Task: estimate the GGA-PBEsol result for a lanthanum-on-calcium substitution in Ba-Ca-Pd compound Ba3CaPd (R-3m) (substitution level 1/7).
Answer: substitution energy 1.13 eV

Q: What does PET-OMat-S+D3(BJ) (machine-learned potential) give for a substitutional vanadium dopant in Ge (P-3m1) (substitution level 1/36)?
A: The substitution energy is 2.58 eV.